We ran HSE12s on Li2TlAsI6(11-20) surface (R-3, No. 148) (10.8 Å thin film) and found that its calculated minimum direct band gap is 2.519 eV.
We ran r2SCAN on In3AsSSe2 (Pmn21, No. 31) and found that its electron effective mass is 0.13 m_0.
We ran PBEsol on CrRh3(0001) surface (P63/mmc, No. 194) (8.4 Å thin film) and found that its calculated electronic band gap is 0.0 eV.
When a neutral copper interstitial (Cu_{i}) in ZrVO4 (P2/c, No. 13) (calculated in a cell of 24 atoms) is calculated with PBEsol+U, the net μ_spin per cell is 5 Bohr magnetons and the maximum site-projected spin moment is 1.719 Bohr magnetons.
We ran r2SCAN on Ga4Ta3NbO16 (C2, No. 5) and found that its electron effective mass is 1.14 m_0.
When the (11-20) surface of Rb2NaAs (P63/mmc) (10.8 Å film) is calculated with PBEsol, the electron affinity (EA) is 2.5 eV.
When Zr5TaAsN5 (P1, No. 1) (middle one of the dopant pairs) is calculated with HSE06, the density of states within about 0.4 eV of the Fermi energy is 0.267 states/eV per atom.
When the (100) surface of Mg2AgAlS4 (I-42m) (14.2 Å film) is calculated with r²SCAN+rVV10, the surface formation energy is 1.1 J m-2.
We ran r2SCAN on silver replacing copper (Ag_{Cu}) in AuCu2Zn (Pmmm, No. 47) (1/16 substitution) and found that its density of states within about 0.4 eV of the Fermi energy is 0.273 states/eV per atom.
We ran SevenNet-0 (machine-learned potential) on ZrGe2O6(10-10) surface (P-31m, No. 162) (12.7 Å thin film) and found that its surface formation energy is 1.4 J m-2.
We ran HSE06 on hafnium replacing scandium (Hf_{Sc}) (site 2 of 3) in Sc5Si6 (P2/m, No. 10) (1/20 substitution) (remark: doubtful: it includes the strain energy of another functional's geometry) and found that its substitution energy is 0.1 eV.
We ran LDA on a neutral manganese-site vacancy (V_{Mn}) in Cu2MnSiS4 (I-42m, No. 121) (calculated in a cell of 32 atoms) and found that its net μ_spin per cell is 13 Bohr magnetons and its maximum site-projected spin moment is 4.336 Bohr magnetons.
When germanium replacing antimony (Ge_{Sb}) in ScPd6Sb (P4/mmm, No. 123) (1/4 substitution) is calculated with PBEsol, the density of states within about 0.4 eV of the Fermi energy is 0.435 states/eV per atom.
When Ni6SiS2(100) surface (I4mm, No. 107) (3.5 Å thin film) is calculated with SG4, the density of states within about 0.2 eV of the Fermi energy is 1.163 states/eV per atom.
We ran PET-OMat-S (machine-learned potential) on Sr2AuZn3 (Imm2) and found that its atomic volume is 26 Å^3/atom.
We ran HSE06 on lead replacing aluminum (Pb_{Al}) (11-fold site) in MgPtAl5 (P4/mmm, No. 123) (1/20 substitution) and found that its density of states within about 0.4 eV of the Fermi energy is 0.280 states/eV per atom.
We ran HSE06 on ErSeO3Cl(010) surface (Pnma, No. 62) (3.5 Å thin film) (remark: doubtful) and found that its calculated electronic band gap is 5.1 eV.
When Al substituting for Ga (4-fold site) in ScIr2Ga7 (Fmmm) (1 in 21) is calculated with PBEsol, the density of states within about 0.4 eV of the Fermi energy is 0.422 states/eV per atom.
When HfWO4 (P4/nmm, No. 129) is calculated with PET-OMat-S (machine-learned potential), the atomic volume is 11 Å^3/atom.
We ran BEEF-vdW on Ga substituting for Al (site 2 of 3) in FeAl6 (Cmcm) (1 in 24) (remark: doubtful: it includes the strain energy of another functional's geometry) and found that its substitution energy is 0.2 eV.
When the (110) surface of Ga2GeTe (I-42d) (16.8 Å film) is calculated with WC (remark: doubtful: it includes the strain energy of another functional's geometry), the surface formation energy is 0.6 J m-2.
When a neutral sulfur-site vacancy (V_{S}) (site 2 of 3) in Ca6S5 (C2/m, No. 12) (sulfur-rich, 33 atoms/cell) is calculated with MACE-MPA-0 (machine-learned potential), the energy of formation is 4.7 eV.
We ran PBEsol on a slab model of the (110) surface of Mn2As (t ≈ 8 Å, outermost Mn atoms replaced with Cu) (remark: doubtful) and found that its mean nearest-neighbour (NN) spacing is 2.375 angstrom, its thickness between the outermost atoms is 6.934 angstrom and its nearest-neighbor distance between a substituted site and the rest of the film is 2.336 angstrom.
We ran PBEsol on RbK2H2F(110) surface (I4/mmm, No. 139) (11.2 Å thin film) and found that its calculated minimum direct band gap is 2.969 eV.